First-principles data

| formula | method | remark | thermochemical threshold Eth(0 K) [eV] |
|---|---|---|---|
| gas-phase dissociative electron attachment e⁻ + GaMe2(CF3) → GaMe2 + CF3⁻ | PBE0-D3(BJ)//ωB97X-D3(BJ) | not checked against measurements | 1.62 |
| gas-phase dissociative ionization e⁻ + Hf(tBu)(OMe)3 → Hf(tBu)(OMe)2 + OCH3⁺ (rearranged) + 2 e⁻ | r2SCAN-D4//ωB97X-D3(BJ) | not checked against measurements | 12.55 |
| gas-phase negative ion formation via e⁻ + FeOF → FeO + F⁻ | ωB97M-V//ωB97X-D3(BJ) | not checked against measurements; a ground state's spin is unsure | 1.58 |
| gas-phase dissociative electron attachment e⁻ + MoO2Cl(NMe2) → MoO2Cl⁻ + NMe2 | r2SCAN-D4//ωB97X-D3(BJ) | not checked against measurements; a ground state's spin is unsure | 1.30 |
| the gas-phase dissociative electron attachment e⁻ + RhOF → RhO + F⁻ | r2SCAN-D4//ωB97X-D3(BJ) | not checked against measurements | 0.87 |
| gas-phase dissociative electron attachment e⁻ + Mo(NtBu)2H2 → Mo(NtBu)2H + H⁻ | PBE0-D3(BJ)//ωB97X-D3(BJ) | not checked against measurements | 2.38 |
| electron-impact ion-pair formation from gas-phase InBr₃(CO) producing InBr₃⁻ and CO⁺ | PBE0-D3(BJ)//ωB97X-D3(BJ) | not checked against measurements | 11.84 |
| F⁺ fragment ion production via e⁻ + RuH₂F → RuH₂ + F⁺ + 2e⁻ in the gas phase | CCSD(T)//ωB97X-D3(BJ) | not checked against measurements; a species has a lower, rearranged form | 21.49 |
| gas-phase dissociative electron attachment e⁻ + AlMe2(OiPr) → AlMe2 + OiPr⁻ | r2SCAN-D4//ωB97X-D3(BJ) | not checked against measurements | 3.13 |
| gas-phase dissociative ionization e⁻ + VO(OiPr)2 → V(OiPr)2⁺ + O + 2 e⁻ | PBE0-D3(BJ)//ωB97X-D3(BJ) | not checked against measurements | 12.60 |
| gas-phase dissociative electron attachment e⁻ + MoO2(OiPr) → MoO(OiPr) + O⁻ | r2SCAN-D4//ωB97X-D3(BJ) | not checked against measurements | 5.09 |
| the gas-phase dissociative ionization e⁻ + Se(OEt)2 → Se(OEt)⁺ + OEt + 2 e⁻ | B2GP-PLYP-D3(BJ)//ωB97X-D3(BJ) | not checked against measurements; a structure keeps a stray imaginary mode | 10.87 |